Simulation summary

formula & space group & case & theory & remark & result & lab value \\
\hline
AlCuNiNb (110) & F-43m, #216 & slab thickness = 4.2 Å & HSE12 & doubtful: it includes the strain energy of another functional's geometry & surface energy 1.96 J/m² & - \\
Ir3Ti2Ca & P4/mmm, #123 & neutral iridium interstitial, 54-atom simulation cell & r2SCAN+SOC & doubtful & density of states within about 0.4 eV of the Fermi level 0.515 states/eV per atom & - \\
Fe7Mn (100) & I4/mmm, #139 & slab thickness = 3.9 Å & DFT (PBEsol) & doubtful & mean distance to the nearest neighbour 2.356 Å; distance between the film's outermost nuclei 2.246 Å; shortest distance between two atoms 2.332 Å & - \\
NiTa & P4/nmm, #129 & - & MACE-MPA-0 (machine-learned potential) & - & lowest optical phonon at the zone centre (negative if imaginary) 90.14 cm⁻¹ & - \\
ThNAt & P4/nmm, #129 & free-standing 2D crystal, layer count 1 & r2SCAN+rVV10 & - & ionization potential 5.89 eV & - \\
Ge2HfTiO6 & R3m, #160 & - & TM & doubtful & mean electron mass 1.52 electron masses & - \\
Ir3CoMo12 & Fm-3, #202 & - & r2SCAN meta-GGA & - & density 12.21 g/cm³; mean distance to the nearest neighbour 2.531 Å; lattice constant a 9.905 Å; mean distance from Ir to its 12 nearest neighbours 2.781 Å; mean distance from Co to its 12 nearest neighbours 2.732 Å & - \\
ordered AlP0.5As0.5 & Pca21, #29 & substitutional silicon on the arsenic site, substituted fraction x = 1/8 & N12 & - & calculated widest gap near the Fermi level 0.553 eV; calculated gap between filled and empty levels 0.000 eV & - \\
Zr6CN & P-31c, #163 & neutral nitrogen vacancy, 32-atom simulation cell & DFT (PBEsol) & - & density of states within about 0.4 eV of the Fermi level 0.939 states/eV per atom & - \\
Ra2ZrSnO6 & Fm-3m & K substituting for Ra, 1 in 8 & RS-DDH & doubtful & net spin moment of the cell 1 μB & - \\
Cu2BeCl4 & I-42m, #121 & - & DFT (PBEsol) & - & lattice constant a 5.327 Å; lattice constant c 9.634 Å; density 3.376 g/cm³; mean distance to the nearest neighbour 2.107 Å; mean distance from Cu to its 4 nearest neighbours 2.295 Å & - \\
ordered Ta0.5Nb0.5Mo (110) & P4/mmm, #123 & slab thickness = 4.5 Å & HSE06 hybrid DFT & - & calculated band gap 0.00 eV & - \\
Cr3W (110) & Fm-3m, #225 & slab thickness = 6.2 Å & PBEsol+SOC & doubtful & density of states within about 0.2 eV of the Fermi level 1.121 states/eV per atom; largest spin moment on one atom 0.000 μB & - \\
AlAuCa (10-10) & P-62m, #189 & slab thickness = 12.3 Å & DFT (PBEsol) & - & density of states within about 0.2 eV of the Fermi level 0.565 states/eV per atom & - \\
InSbSe3 & P3m1, #156 & free-standing 2D crystal, 3 layers thick & HSE06+D3 & doubtful & electron affinity 4.31 eV & - \\
ordered Cd0.4Zn0.6Te & Cm, #8 & neutral interstitial hydrogen atom, 30-atom simulation cell & BEEF-vdW & - & net spin moment of the cell 1 μB & - \\
La4CoBi2 & Cmmm & - & vdW-DF-cx & - & calculated band gap 0.00 eV & - \\
Ga2LaSr (010) & P21/m, #11 & slab thickness = 10.8 Å & DFT (PBEsol) & - & work function 3.02 eV & - \\
AlMn5Nb4 & P4/mmm, #123 & neutral niobium-on-aluminum antisite, 40-atom host supercell, chemical potentials taken from the elemental phases & MACE-MPA-0 (machine-learned potential) & - & defect formation energy -0.14 eV & - \\
L12 Fe3Pt & Pm-3m & - & rev-vdW-DF2 & - & density of states within about 0.4 eV of the Fermi level 1.215 states/eV per atom; spin polarisation near the Fermi level -44.05 %; largest spin moment on one atom 2.653 μB & ordered moment = 2.7 μB (Cu3Au type, for Fe, 4.2 K, atomically ordered) \\
Cs2LiAlCl6 & P-3m1 & - & PET-OMat-S+D3(BJ) (machine-learned potential) & - & bulk modulus 16 GPa & - \\
Mn5MgO8 & I-4m2, #119 & substitutional rhenium on the manganese site (site 1 of 2), substituted fraction x = 1/10 & DFT-LDA & not the ground state; doubtful: the moment doesn't fit the electron count, so bands are partly filled on this k-mesh & net spin moment of the cell 37.75 μB; largest spin moment on one atom 4.469 μB & - \\
ordered Ir3Sn0.5Ge0.5 & I-42m, #121 & - & r2SCAN meta-GGA & - & calculated band gap 0.00 eV & - \\
VNiO4 (110) & C2/c, #15 & slab thickness = 9.0 Å & HSE06 hybrid DFT & - & largest spin moment on one atom 1.752 μB & - \\
Ru3PtNi3Ge4 & P3m1 & neutral Pt-on-Ni antisite (site 2 of 3), 33-atom cell & r2SCAN+rVV10 & - & density of states within about 0.4 eV of the Fermi level 0.660 states/eV per atom & - \\
HfSn2F8 & - & substitutional lead on the tin site in a sheet, substituted fraction x = 1/8 & BLYP & doubtful: it includes the strain energy of another functional's geometry & substitution energy -0.20 eV & - \\
Mn2Ca2P2N (010) & C2/m, #12 & slab thickness = 7.4 Å & r2SCAN meta-GGA & doubtful & surface energy 1.11 J/m² & - \\
Hf3TiBi2P2 & P3m1 & O substituting for P (next to 3 Hf and 3 Ti), 12.5% O & r2SCAN meta-GGA & - & lattice constant a 3.765 Å; lattice constant c 13.20 Å; mean distance from the doped site to its 6 nearest neighbours 2.344 Å; change in volume per atom -1.923 % & - \\
Bi3Mn2 & R-3c, #167 & - & MACE-MPA-0 (machine-learned potential) & - & lowest optical phonon at the zone centre (negative if imaginary) 35.32 cm⁻¹ & - \\
SnHf2S5Se & Cm, #8 & free-standing 2D crystal, layer count 1 & DFT-LDA & - & electron affinity 5.71 eV & - \\
β′-MoO3 & - & substitutional phosphorus on the molybdenum site (4-fold site), substituted fraction x = 1/8 & r2SCAN meta-GGA & - & net spin moment of the cell 1 μB; largest spin moment on one atom 0.513 μB & - \\
TaFeMg2O6 & R3, #146 & - & r2SCAN meta-GGA & not the ground state & energy of formation -2.71 eV per atom & - \\